{"formula": "In3Te4", "sg": "R-3m, no. 166", "case": "+1% biaxial strain in the (0001) plane", "xc": "r2SCAN+D3(BJ)", "lowest optical phonon at the zone centre (negative if imaginary) [cm⁻¹]": 16.06}
{"formula": "titanium orthosilicate", "sg": "Cmmm, no. 65", "case": "+1.5% shear strain between [010] and [001]", "xc": "r2SCAN", "lowest optical phonon at the zone centre (negative if imaginary) [cm⁻¹]": 154.3, "mean lattice thermal conductivity at 300 K [W/(m K)]": 28.44, "mean lattice thermal conductivity at 300 K with a single isotope of each element [W/(m K)]": 28.69}
{"formula": "MgTiZn", "sg": "P4/nmm, no. 129", "case": "on the lattice of MgHfZn", "xc": "r2SCAN", "lowest optical phonon at the zone centre (negative if imaginary) [cm⁻¹]": 95.23}
{"formula": "Al3Ni2", "sg": "Cmmm, no. 65", "xc": "HSE06", "lowest optical phonon at the zone centre (negative if imaginary) [cm⁻¹]": 137.1}